First-principles data

r2SCAN predicts that the (3 3 1) surface plane of ZrIr$_{2}$ (No. 227) has a surface energy of 2.16 J/m².